Calculated properties

When TaMnRuGa(110) in F$\bar{4}$3m, No. 216 (4.3 Å thick film) is calculated with PBEsol+SOC, the work function is 4.5 eV.
We ran HISS on V$_3$WCr(110) in C2/m, No. 12 (8.7 Å thick film) and found that its work function is 3.7 eV.
When Sn at the In position in SrInB$_2$O$_6$ in R$\bar{3}$, No. 148 (1/4 substitution) is calculated with optPBE-vdW, the average DOS within approximately ±0.4 eV of the Fermi level is 0.444 states/eV per atom.
We ran DFT-r2SCAN on Re substituting for Mn (next to 6 Mn and 6 Ni) in Mn2Fe2Ni3 in R3m (12.5% Re) (remark: doubtful) and found that its lattice constant a is 2.586 Å, its unit-cell edge length c is 43.32 Å, its average distance from the dopant site to its 12 nearest neighbors is 2.566 Å and its volumetric strain based on volume per atom is -0.457 %.